DFT results

We ran r2SCAN+rVV10 on hexagonal Ta₂Cr₃Si(20-21) surface [P6₃/mmc] (spin polarisation off) and found that its surface energy σ is 3.74 J m-2. We ran r2SCAN on triclinic Au₈Sn₃ [P-1] and found that its V/N is 20.7 Å3/atom. We ran r2SCAN on orthorhombic Ca₃In₂O₆ [Pmc2₁] and found that its bulk elastic modulus is 129 GPa. In the lab, V3B2 (P4/mbm) shows a formation enthalpy of -303.76 kJ/mol (298 K). We ran PBEsol on tetragonal V₃B₂ [P4/mbm] and found that its ΔEf is -0.78 eV/atom. When the dilute limit of O doping in hexagonal Ti₂SiC [P6₃/mmc] is calculated with r2SCAN, the solution energy of O on the C site is -4.29 eV, the solution energy of O on the C site at saturation is 0.81 eV and the ΔV per O-for-C substitution is -2.7 Å³. We ran HSE06 on thortveitite (scandium disilicate) and found that its absolute Raman efficiency of the dominant line above 50 cm⁻¹ at the HSE06 level is 22.8 10⁻⁹ per cm and steradian, its total Raman scattering efficiency above 50 cm⁻¹ (HSE06, LO modes excluded) is 132.9 10⁻⁹ per cm and steradian, its fraction of the total integrated Raman intensity in the strongest peak (HSE06) is 17 % and its HSE06 maximum zone-center phonon frequency without the non-analytical term correction is 1163 1/cm. When trigonal Ba₈Bi₁₅PO₄₈ [P312] is calculated with r2SCAN, the ΔEf is -1.54 eV/atom. When tetragonal InSb₂Se(210) surface [P4/mmm] is calculated with r2SCAN+rVV10, the workfunction is 4.39 eV. When AgAuSe [Cmcm] is calculated with r2SCANh, the magnetic moment is 0.00 μB/atom. We ran r2SCAN on cubic TiW₃(210) surface [Fm-3m] and found that its workfunction is 4.17 eV. We ran HSE06 on Ca4RhZr4Ge7O28 [P1] and found that its computed electronic band gap is 2.52 eV. We ran r2SCAN on orthorhombic ScRhGe(101) surface [Pnma] (remark: on (101), next to Rh and Sc) and found that its E_ads(dissociated CH₄, adjacent fragments, r2SCAN) is -0.25 eV. We ran r2SCAN on the (010) surface of TiWB [Cmcm] and found that its r2SCAN-calculated energy of nondissociative adsorption of H₂O is -0.89 eV. When hexagonal Sc₂GaTe [P6₃/mmc] is calculated with HSE06, the computed electronic band gap is 0.00 eV. When wurtzite cadmium selenide [P6₃mc] is calculated with HSE06+D3, the magnetic moment is 0.00 μB/atom. When orthorhombic V₁₂FeGe₃ [Pmmm] is calculated with r2SCAN, the elongation of the equilibrium morphology is 1.01, the Wulff shape flatness is 1.027, the mean surface energy of the equilibrium morphology is 2.45 J m-2, the E_f of a 5 nm nanoparticle is -0.055 eV/atom and the sphericity of the Wulff shape is 0.97.